Computed values

crystal	case	functional	remark	result
gaseous TiEtCl3	name: trichloro(ethyl)titanium	ωB97M-V//ωB97X-D3(BJ)	-	Ti 3d character of the excess-electron orbital in the relaxed anion 79 %; Cl 3p character of the excess-electron orbital in the relaxed anion 12 %; weight of the relaxed anion's excess-electron orbital outside the span of the occupied free-atom shells 7 %; root-mean-square orbital radius r_rms of the excess electron (relaxed anion) 1.2 Å
gaseous Ti(CH2SiMe3)Cl3	name: trichloro(trimethylsilylmethyl)titanium	ωB97M-V//ωB97X-D3(BJ)	-	Ti 3d character of the excess-electron orbital in the relaxed anion 79 %; Cl 3p character of the excess-electron orbital in the relaxed anion 13 %; weight of the relaxed anion's excess-electron orbital outside the span of the occupied free-atom shells 7 %; root-mean-square orbital radius r_rms of the excess electron (relaxed anion) 1.3 Å
gaseous TiCpMe	name: (cyclopentadienyl)(methyl)titanium	ωB97M-V//ωB97X-D3(BJ)	a ground state's spin is unsure; more diffuse functions might bind the anion more	Ti 3d character of the excess-electron orbital in the relaxed anion 88 %; C 2p character of the excess-electron orbital in the relaxed anion 10 %; root-mean-square orbital radius r_rms of the excess electron (relaxed anion) 1.4 Å
gaseous TiOCl2	name: dichlorooxotitanium	ωB97M-V//ωB97X-D3(BJ)	-	Ti 3d character of the excess-electron orbital in the relaxed anion 78 %; Ti 4s character of the excess-electron orbital in the relaxed anion 15 %; root-mean-square orbital radius r_rms of the excess electron (relaxed anion) 1.3 Å
gaseous Ti(NH2)(NMe2)2	name: amidobis(dimethylamido)titanium	ωB97M-V//ωB97X-D3(BJ)	a ground state's spin is unsure; the ion is at best metastable	Ti 3d character of the excess-electron orbital in the relaxed anion 72 %; Ti 4s character of the excess-electron orbital in the relaxed anion 13 %; weight of the relaxed anion's excess-electron orbital outside the span of the occupied free-atom shells 9 %; root-mean-square orbital radius r_rms of the excess electron (relaxed anion) 1.7 Å